- lanthanum-doped wurtzite Al0.67Sc0.33N (16.7% of cation sites), (0001) film at -2% biaxial strain, one quasi-random Al24Sc16La8N48 cell, lowest unconstrained path found for polarization reversal in 48 formula units: GGA-PBEsol (remark: not checked against measurements) switching barrier 36.0 meV per formula unit
- wurtzite GaN, magnesium-vacancy pair (MgGa–VGa), charge -1, spin 3/2, about C1 symmetry, nucleus: Ga with 4 N at 1.89 to 1.96 Å, 1.89 Å from the atom with the most spin: DD-PBE0 on HSE06 geometries quadrupole coupling eQVzz/h of ⁶⁹Ga -12.3 MHz, net spin on the atom (in its Voronoi cell) -0.001 electrons